DFT results

methylated amorphous SiO2 (a model of SiOCH), with 2.8 Si-CH3 and 1.4 OH per nm², tetrakis(dimethylamido)hafnium adsorbed on a full inhibitor layer of acetic acid (bound by AcOH + OH* → C2H3O2* + H2O; 0.7 per nm²), 1.45 nm² cell, gas at 10 Pa by transition-state theory on r2SCAN+rVV10 (remark: not checked against measurements; one patch of a glass that a learned potential made; the slab may have a lower form; with estimated vibrations) → log10(equilibrium coverage) of the molecularly adsorbed species at 250 °C, as a fraction of sites and with reactions neglected -8.4